Formula & Space group & Functional & Remark & Energy of formation [eV per atom] \\
\hline
PtCoF6 & #163 & r2SCAN & - & -1.83 \\
MoAs2 (molybdenum diarsenide) & #12 & PET-OMat-S (machine-learned potential) & - & -0.24 \\
Sr6Te2SeI6 & C2/m & vdW-DF-cx & doubtful: it includes the strain energy of another functional's geometry & -1.98 \\
Cr2Sc2CSi2 & #12 & LDA & doubtful: it includes the strain energy of another functional's geometry & -0.65 \\
Sn2MnO2Cl2 & #12 & LDA & not the ground state; doubtful: it includes the strain energy of another functional's geometry & -1.36 \\
AlSiS3 & #162 & LDA & - & -0.91 \\
GaIn3N2As2 & #8 & PET-OMAD-S+D3(BJ) (machine-learned potential) & - & -0.05 \\
Y3ScGeBiTe2 & #6 & r2SCAN & - & -1.33 \\
NiRu3 & #187 & SevenNet-0 (machine-learned potential) & - & 0.11 \\
LaBa3O4 & #139 & r2SCAN & - & -2.82 \\
Al2Pd & #225 & PBEsol & - & -0.62 \\
Pd2SrAs3P & #44 & r2SCAN & - & -0.54 \\